First-principles data

Calculations on the K(100) (Im$\bar{3}$m)/Ba$_3$GeO(010) (Pnma) interface with r2SCAN+rVV10 yield a shortest film–substrate distance of 2.74 angstrom and an interfacial dipole shift of 0.716 eV. With r2SCAN+rVV10, we obtain for the PtSi(100) (Pnma)/Cu$_2$CdGeTe$_4$(001) (I$\bar{4}$2m) interface a shortest film–substrate distance of 2.44 angstrom and an interfacial dipole shift of 0.474 eV. With r2SCAN+rVV10, we obtain for the Au(111) (Fm$\bar{3}$m)/BaZnO$_2$(0001) (P3$_1$21) interface a shortest film–substrate distance of 2.19 angstrom and an interfacial dipole shift of 0.981 eV. Calculations on the BaTiO$_3$(100) (P4mm)/ZnSiAs$_2$(100) (I$\bar{4}$2d) interface, fit 3 with r2SCAN+rVV10 yield a shortest film–substrate distance of 1.87 angstrom. With r2SCAN+rVV10, we obtain for P4/mmm NbIr(100) on R-3m Bi2Te3(0001) a shortest film–substrate distance of 2.77 angstrom and an interfacial dipole shift of -0.799 eV. With r2SCAN+rVV10, we obtain for the Nb$_3$Al$_2$C(100) (P4$_1$32)/TbN(100) (Fm$\bar{3}$m) interface a shortest film–substrate distance of 1.83 angstrom and an interfacial dipole shift of 1.37 eV. With r2SCAN+rVV10, we obtain for the YSi$_2$(101) (I4$_1$/amd)/MgSiN$_2$(100) (Pna2$_1$) interface a shortest film–substrate distance of 1.76 angstrom and an interfacial dipole shift of 0.977 eV. Calculations on the Al(110) (Fm$\bar{3}$m)/RbIO$_3$(11$\bar{2}$0) (R3m) interface with r2SCAN+rVV10 yield a shortest film–substrate distance of 1.78 angstrom and an interfacial dipole shift of 0.116 eV.